First-principles data

r2SCANh predicts that a Br(S) center (site 1 of 3) in SnGeS3Se in P1 (1 in 18) has a computed E_gap (HOMO-LUMO) of 1.167 eV, a total spin magnetic moment of the cell of 1 Bohr magnetons and a largest local magnetic moment (spin contribution) of 0.161 Bohr magnetons.